When Ru (Fm-3m) (in tension along [211], other stresses relaxed) is calculated with DFT-PBEsol (remark: past the first instability in r2SCAN), the σ$_{true}$ at 21.2% tensile strain is 48.5 GPa and the σ$_{true}$ at 22.5% tensile strain is 46.2 GPa. When N on O's site next to Ta on Zr's site in monoclinic ZrO2 (P21/c) (charge +1, spin 1/2, on the O site with 3 Zr at a mean 2.09 Å, about C1 symmetry, nucleus: Zr with 6 O at 2.03 to 2.26 Å and 1 N at 2.25 Å, 2.25 Å from the atom with the most spin) is calculated with hybrid DFT (HSE06) (remark: hardly checked against measurements for such a metal; this charge is never the stable one; the isotropic part is numerically unsure by about 3 MHz; the isotropic part lacks core polarization), the zirconium-91 principal hyperfine coupling (smallest in magnitude) is 7.58 MHz, the A(⁹¹Zr) principal value (middle in magnitude) is 8.30 MHz and the A(⁹¹Zr) principal value (largest in magnitude) is 9.53 MHz.